Simulation summary

Q: What does BEEF-vdW give for Cd4Co [#87]?
A: The density of states within about 0.2 eV of the Fermi level is 0.537 states/eV per atom.

Task: estimate the DFT (PBEsol) result for RbLuTe2 [P63/mmc].
Answer: mean electron effective mass 0.43 m_e

Q: What does PET-MAD-S 1.6 (machine-learned potential) give for LiCu3TiSe4 [#215] (remark: without LO-TO splitting)?
A: The highest zone-center phonon frequency is 342 cm-1.

Task: estimate the DFT (PBEsol) result for InBSb2 [P-4m2] (remark: without LO-TO splitting).
Answer: highest zone-center phonon frequency 489 cm-1

Q: What does DFT (PBEsol) give for CsGeP [#156] (remark: doubtful)?
A: The static dielectric constant is 15.

Task: estimate the WC result for V2MnIr2Ru [#107].
Answer: density of states within about 0.4 eV of the Fermi level 1.206 states/eV per atom, spin polarisation near the Fermi level -16.24 % and largest spin moment on one atom 3.436 μB

Q: What does DFT (PBEsol) give for Ba4TeSI2 [#10]?
A: The bulk modulus is 31 GPa.

Task: estimate the optB88-vdW result for WTeSe4 [#10] (remark: doubtful: the cell and its end members may not have kept one structure).
Answer: energy of mixing from TeSe2 and WSe2 in the R-3m structure 72.78 meV/atom